DFT results

- V7Al in #65: DFT-r2SCAN density of states N(E) averaged over approximately EF ± 0.2 eV 1.212 states/eV per atom
- VMo2P3 in R32: PBEsol+DMFT largest persistent d-electron local moment in the paramagnet 0.221 Bohr magnetons, maximum instantaneous local moment of a d shell 1.827 Bohr magnetons, quasiparticle mass renormalisation 1.168
- GeHfO3 in #11: DFT-r2SCAN formation enthalpy -2.67 eV/atom
- W3Ir in #223: SevenNet-0 (machine-learned potential) mean atomic volume 15.9 Å^3/atom
- WPt2 in #139: RPA@r2SCAN formation enthalpy -0.22 eV/atom
- Pt3Ni2Ag in #123: MS0 magnetic moment 0.49 μ_B/atom
- Al5PAsSb3 in R3m: DFT-PBEsol average electron effective mass 0.12 m₀
- SrAu2GaSn in Imm2: DFT-PBEsol ΘD (elastic) 172.8 K